Calculated properties

Calculations on Mg2NiAl (P63/mmc) (+1.5% uniaxial strain along [1-100]) with PBEsol+DMFT yield a largest lasting moment of a d shell in the paramagnet of 0.024 μB, a largest instantaneous moment of a d shell of 0.901 μB and a mass enhancement of the quasiparticles of 1.069.
Calculations on PtMn8 (I4/mmm) with PBEsol+DMFT yield a largest lasting moment of a d shell in the paramagnet of 0.751 μB, a largest instantaneous moment of a d shell of 2.208 μB and a mass enhancement of the quasiparticles of 1.821.
With PBEsol+DMFT, we obtain for AgCo3Nb2 (No. 166) a largest lasting moment of a d shell in the paramagnet of 0.420 μB, a largest instantaneous moment of a d shell of 1.784 μB and a mass enhancement of the quasiparticles of 1.476.
With PBEsol+DMFT, we obtain for Co2Ga2HfIr2Ti (No. 115) a largest lasting moment of a d shell in the paramagnet of 0.706 μB, a largest instantaneous moment of a d shell of 1.534 μB and a mass enhancement of the quasiparticles of 2.186.
With PBEsol+DMFT, we obtain for Mn2Rh3Ge (P-3m1) (at 6 GPa) a largest lasting moment of a d shell in the paramagnet of 3.872 μB and a largest instantaneous moment of a d shell of 3.984 μB.
With PBEsol+DMFT, we obtain for BiInNiPd (No. 99) a largest lasting moment of a d shell in the paramagnet of 0.066 μB, a largest instantaneous moment of a d shell of 0.962 μB and a mass enhancement of the quasiparticles of 1.215.
Calculations on Co2NiCu (P4mm) with PBEsol+DMFT yield a largest lasting moment of a d shell in the paramagnet of 0.873 μB, a largest instantaneous moment of a d shell of 1.632 μB and a mass enhancement of the quasiparticles of 2.303.
With PBEsol+DMFT, we obtain for Ni5Zn (No. 191) a largest lasting moment of a d shell in the paramagnet of 0.415 μB, a largest instantaneous moment of a d shell of 1.023 μB and a mass enhancement of the quasiparticles of 2.453.
With PBEsol+DMFT, we obtain for Fe2HfPd9 (No. 123) ((110) in-plane biaxial strain of +2%) a largest lasting moment of a d shell in the paramagnet of 3.038 μB and a largest instantaneous moment of a d shell of 3.139 μB.
With PBEsol+DMFT, we obtain for CaFeOTe (No. 11) ((001) in-plane biaxial strain of +2%) a largest lasting moment of a d shell in the paramagnet of 3.774 μB and a largest instantaneous moment of a d shell of 3.808 μB.
Calculations on AlCFe2Pd (No. 123) with PBEsol+DMFT yield a largest lasting moment of a d shell in the paramagnet of 1.019 μB, a largest instantaneous moment of a d shell of 1.952 μB and a mass enhancement of the quasiparticles of 2.622.
Calculations on RuTa6V (No. 139) with PBEsol+DMFT yield a largest lasting moment of a d shell in the paramagnet of 0.545 μB, a largest instantaneous moment of a d shell of 1.897 μB and a mass enhancement of the quasiparticles of 1.192.